Relaxed structures from a DFT study of Sn on Ga's site next to interstitial F in GaN (P63mc)

They can include metastable forms, forms that only their symmetry keeps from distorting, and reference structures, such as a clean host or a free molecule. Many lattices were held, and may come from another functional. Learned potentials proposed many of the starting structures, and made any amorphous part.

A supercell with the defect (1 F, 35 Ga, 36 N and 1 Sn atoms, charge +1, net moment 1 μB), relaxed in r2SCAN:
73
Lattice="-7.9599 2.7574 5.1846 7.9599 -2.7574 5.1846 4.7759 8.2721 5.1846" pbc="T T T"
N 0.024 1.834 1.942
Ga -1.582 0.908 2.586
Ga 1.55 0.915 2.711
N -3.08 3.672 4.403
N -1.59 0.91 4.531
N 0.013 3.683 4.532
N 6.374 -1.852 4.558
N 1.562 0.898 4.645
N 4.812 0.906 4.611
N 3.176 3.705 4.597
Ga 4.782 -0.942 5.183
Ga 3.191 1.835 5.167
Ga -3.14 1.874 5.199
Ga -0.035 1.855 5.176
Ga 6.392 1.865 5.179
Ga -1.577 4.606 5.161
Ga 1.572 4.608 5.196
Ga 4.778 4.574 5.206
Ga 3.136 7.349 5.199
F -4.821 3.222 6.081
N 4.794 -0.947 7.116
N 3.201 1.837 7.138
N -0.042 1.866 7.103
N 6.417 1.861 7.108
N -1.611 4.598 7.121
N 1.579 4.602 7.141
N 4.778 4.587 7.147
N 7.952 4.614 7.131
N -0.007 7.342 7.135
N 3.173 7.339 7.144
N -3.139 1.813 7.174
N 6.301 7.319 7.272
Ga 1.547 0.929 7.613
Ga 4.846 0.9 7.664
Ga 3.175 3.695 7.731
N -4.772 4.684 7.685
Ga 0.026 9.178 7.745
Ga -1.573 0.903 7.796
Ga 7.979 0.926 7.772
Ga -3.136 3.646 7.848
Ga -0.012 3.686 7.764
Ga 6.377 3.681 7.781
Ga 9.539 3.701 7.775
Ga -1.598 6.432 7.772
Ga 1.578 6.435 7.784
Ga 4.717 6.395 7.839
Ga 7.983 6.431 7.806
Ga -4.779 6.566 7.83
N 1.487 1.014 9.538
N 0.001 3.705 9.712
N 3.185 3.679 9.724
N 6.366 3.685 9.727
N 9.531 3.679 9.724
N 1.6 6.424 9.731
N 7.959 6.431 9.743
N -1.593 6.454 9.722
N -3.255 9.156 9.708
N 0.07 9.163 9.705
N 4.751 6.412 9.769
Ga 3.215 1.804 9.915
Ga -0.036 1.89 10.354
Ga 1.592 4.594 10.37
Ga 4.779 4.577 10.382
Ga 7.95 4.593 10.372
Ga 0.018 7.327 10.369
Ga 6.354 7.315 10.378
Ga 3.173 7.359 10.38
Sn -1.591 10.163 10.385
N 1.591 4.625 12.316
N 4.783 4.603 12.323
N 6.373 7.328 12.33
N 3.182 7.352 12.326
Ga 4.765 6.433 12.929

A supercell with the defect (1 F, 35 Ga, 36 N and 1 Sn atoms, charge +1, net moment 1 μB), relaxed in HSE06:
73
Lattice="-7.9599 2.7574 5.1846 7.9599 -2.7574 5.1846 4.7759 8.2721 5.1846" pbc="T T T"
N 0.024 1.832 1.942
Ga -1.583 0.907 2.586
Ga 1.547 0.914 2.717
N -3.08 3.669 4.399
N -1.59 0.91 4.532
N 0.013 3.683 4.532
N 6.373 -1.852 4.557
N 1.561 0.897 4.649
N 4.813 0.905 4.617
N 3.177 3.707 4.603
Ga 4.782 -0.943 5.183
Ga 3.191 1.836 5.169
Ga -3.141 1.874 5.197
Ga -0.035 1.855 5.177
Ga 6.393 1.864 5.179
Ga -1.579 4.604 5.159
Ga 1.573 4.609 5.196
Ga 4.779 4.576 5.207
Ga 3.138 7.349 5.197
F -4.826 3.257 6.082
N 4.793 -0.95 7.116
N 3.2 1.837 7.144
N -0.043 1.866 7.103
N 6.418 1.86 7.108
N -1.613 4.597 7.122
N 1.578 4.603 7.141
N 4.78 4.589 7.148
N 7.953 4.613 7.132
N -0.007 7.343 7.136
N 3.174 7.338 7.144
N -3.144 1.816 7.172
N 6.305 7.323 7.266
Ga 1.541 0.926 7.61
Ga 4.849 0.897 7.66
Ga 3.176 3.699 7.726
N -4.772 4.682 7.709
Ga 0.024 9.178 7.744
Ga -1.577 0.904 7.792
Ga 7.98 0.926 7.771
Ga -0.012 3.686 7.764
Ga 6.377 3.68 7.782
Ga 9.54 3.699 7.774
Ga -1.599 6.432 7.772
Ga 1.579 6.435 7.784
Ga 4.72 6.397 7.835
Ga 7.983 6.431 7.805
Ga -4.778 6.565 7.837
Ga -3.134 3.645 7.854
N 1.485 1.006 9.535
N 0.002 3.703 9.714
N 3.185 3.674 9.72
N 6.366 3.684 9.729
N 9.533 3.679 9.725
N 1.6 6.424 9.732
N 7.958 6.43 9.743
N -1.592 6.453 9.723
N -3.246 9.161 9.712
N 0.066 9.166 9.707
N 4.752 6.411 9.766
Ga 3.214 1.8 9.887
Ga -0.035 1.887 10.351
Ga 1.593 4.591 10.368
Ga 4.777 4.576 10.38
Ga 7.95 4.592 10.372
Ga 0.018 7.327 10.369
Ga 6.355 7.314 10.377
Ga 3.175 7.358 10.379
Sn -1.586 10.167 10.385
N 1.594 4.622 12.317
N 4.78 4.602 12.324
N 6.372 7.326 12.329
N 3.182 7.352 12.326
Ga 4.766 6.432 12.929

A supercell with the defect (1 F, 35 Ga, 36 N and 1 Sn atoms, charge +1, net moment 1 μB), relaxed in PBEsol:
73
Lattice="-7.9599 2.7574 5.1846 7.9599 -2.7574 5.1846 4.7759 8.2721 5.1846" pbc="T T T"
N 0.022 1.835 1.943
Ga -1.582 0.908 2.587
Ga 1.554 0.922 2.711
N -3.082 3.673 4.405
N -1.589 0.91 4.53
N 0.011 3.683 4.532
N 6.376 -1.853 4.558
N 1.559 0.898 4.647
N 4.815 0.904 4.613
N 3.176 3.706 4.598
Ga 4.783 -0.943 5.182
Ga 3.191 1.833 5.159
Ga -3.139 1.873 5.2
Ga -0.035 1.855 5.177
Ga 6.392 1.864 5.18
Ga -1.578 4.606 5.162
Ga 1.569 4.609 5.194
Ga 4.78 4.573 5.205
Ga 3.135 7.349 5.2
F -4.818 3.219 6.089
N 4.794 -0.947 7.116
N 3.201 1.837 7.133
N -0.041 1.866 7.104
N 6.415 1.861 7.109
N -1.609 4.598 7.121
N 1.58 4.601 7.139
N 4.778 4.587 7.146
N 7.952 4.613 7.131
N -0.007 7.343 7.134
N 3.172 7.339 7.144
N -3.138 1.814 7.174
N 6.301 7.321 7.276
Ga 1.549 0.93 7.613
Ga 4.844 0.901 7.665
Ga 3.175 3.693 7.729
N -4.771 4.684 7.693
Ga 0.025 9.178 7.743
Ga -1.573 0.904 7.796
Ga 7.979 0.927 7.772
Ga -3.139 3.651 7.847
Ga -0.012 3.685 7.765
Ga 6.376 3.68 7.782
Ga 9.54 3.701 7.775
Ga -1.597 6.432 7.772
Ga 1.578 6.435 7.784
Ga 4.717 6.396 7.838
Ga 7.984 6.433 7.805
Ga -4.778 6.558 7.824
N 1.491 1.019 9.539
N 0.002 3.705 9.713
N 3.185 3.683 9.722
N 6.366 3.685 9.727
N 9.53 3.679 9.724
N 1.6 6.424 9.731
N 7.959 6.431 9.743
N -1.592 6.453 9.722
N -3.261 9.153 9.705
N 0.074 9.16 9.703
N 4.751 6.412 9.768
Ga 3.216 1.81 9.922
Ga -0.035 1.889 10.355
Ga 1.592 4.594 10.37
Ga 4.779 4.578 10.381
Ga 7.949 4.593 10.372
Ga 0.018 7.326 10.37
Ga 6.354 7.315 10.377
Ga 3.173 7.359 10.38
Sn -1.593 10.161 10.383
N 1.591 4.625 12.316
N 4.783 4.602 12.322
N 6.373 7.328 12.33
N 3.181 7.352 12.325
Ga 4.765 6.432 12.926

A supercell with the defect (1 F, 35 Ga, 36 N and 1 Sn atoms, charge +1, net moment 1 μB), relaxed in RPBE:
73
Lattice="-7.9599 2.7574 5.1846 7.9599 -2.7574 5.1846 4.7759 8.2721 5.1846" pbc="T T T"
N 0.024 1.835 1.942
Ga -1.58 0.908 2.585
Ga 1.553 0.92 2.71
N -3.079 3.672 4.404
N -1.588 0.908 4.528
N 0.012 3.683 4.531
N 6.378 -1.854 4.561
N 1.561 0.897 4.649
N 4.815 0.904 4.613
N 3.175 3.706 4.597
Ga 4.783 -0.944 5.181
Ga 3.192 1.834 5.158
Ga -3.136 1.871 5.2
Ga -0.035 1.855 5.176
Ga 6.392 1.865 5.178
Ga -1.577 4.606 5.162
Ga 1.57 4.609 5.195
Ga 4.779 4.571 5.206
Ga 3.134 7.348 5.2
F -4.817 3.212 6.098
N 4.794 -0.949 7.116
N 3.203 1.838 7.135
N -0.041 1.867 7.103
N 6.418 1.862 7.108
N -1.61 4.598 7.119
N 1.579 4.602 7.14
N 4.778 4.586 7.147
N 7.949 4.615 7.13
N -0.008 7.342 7.134
N 3.171 7.338 7.144
N -3.133 1.809 7.177
N 6.295 7.317 7.276
Ga 1.55 0.93 7.609
Ga 4.846 0.9 7.662
Ga 3.174 3.694 7.73
N -4.77 4.692 7.688
Ga 0.026 9.178 7.745
Ga -1.568 0.901 7.799
Ga 7.979 0.926 7.772
Ga -3.137 3.649 7.846
Ga -0.013 3.685 7.764
Ga 6.376 3.68 7.782
Ga 9.537 3.703 7.775
Ga -1.598 6.431 7.772
Ga 1.577 6.435 7.785
Ga 4.712 6.393 7.84
Ga 7.983 6.434 7.803
Ga -4.779 6.569 7.822
N 1.489 1.018 9.54
N 0.001 3.705 9.712
N 3.185 3.686 9.726
N 6.366 3.685 9.727
N 9.529 3.679 9.723
N 1.599 6.424 9.731
N 7.959 6.431 9.742
N -1.593 6.454 9.721
N -3.263 9.151 9.704
N 0.072 9.16 9.704
N 4.75 6.412 9.77
Ga 3.218 1.813 9.92
Ga -0.034 1.89 10.357
Ga 1.59 4.595 10.37
Ga 4.78 4.578 10.382
Ga 7.949 4.593 10.372
Ga 0.017 7.327 10.37
Ga 6.355 7.314 10.377
Ga 3.173 7.359 10.381
Sn -1.599 10.158 10.382
N 1.589 4.627 12.315
N 4.786 4.603 12.321
N 6.375 7.327 12.332
N 3.181 7.351 12.326
Ga 4.766 6.433 12.925
